{"compound": "clean α-Al₂O₃(0001)", "system": "surface O atom (bonded to 3 Al, and to Si of the adsorbate; 0.2 Å below the adsorbate-free surface's top heavy atom) beside the adsorbed product of the step SiCl3* → SiCl2* + Cl* (earlier: Si2Cl6 dissociates at its bond to SiCl3; SiCl3 = trichlorosilyl), adsorbed at a surface density of 0.73 × 10¹⁴ per cm²", "method": "PBEsol ΔSCF on r2SCAN+rVV10 geometries", "remark": "its lab check passed, but had no case like this; the product may have lower forms", "core-level O 1s binding energy (from the vacuum level of the adsorbate-free surface, calibrated to one measured line) [eV]": 537.58, "core-level O 1s binding-energy shift (relative to the substrate's own line) [eV]": 2.12}
{"compound": "(101) surface of α-cristobalite SiO₂ with a single-silanol density of 4.9 nm⁻²", "system": "O atom (in C4H12NO3Si; bonded to H and O; donating an H bond to O) of the adsorbed product of the step O-SiH2(NEt2)* + O3 → O-SiH(NEt2)(OOOH)* (earlier: SiH2(NEt2)2 binds at O-H and loses NEt2 as HNEt2), adsorbed at a surface density of 0.61 × 10¹⁴ per cm²", "method": "HSE06 ΔSCF on r2SCAN+rVV10 geometries", "remark": "its lab check passed, but had no case like this; the product may have lower forms; less sure, as electrons probably drifted into a level that the hole pulls down", "core-level O 1s binding energy (from the vacuum level of the adsorbate-free surface, calibrated to one measured line) [eV]": 539.95, "core-level O 1s binding-energy shift (relative to the substrate's own line) [eV]": 1.99}
{"compound": "bare monoclinic-phase HfO₂ (-111) substrate", "system": "surface O atom (bonded to 2 Hf, and to S of the adsorbate; 0.2 Å above the adsorbate-free surface's top heavy atom) beside reacted SOCl2 (split into ClOS (on Hf and O) and Cl (on Hf)), adsorbed at a surface density of 0.76 × 10¹⁴ per cm²", "method": "PBEsol ΔSCF on r2SCAN+rVV10 geometries", "remark": "its lab check passed, but had no case like this; other products may be lower", "core-level O 1s binding energy (from the vacuum level of the adsorbate-free surface, calibrated to one measured line) [eV]": 537.98, "core-level O 1s binding-energy shift (relative to the substrate's own line) [eV]": 2.33}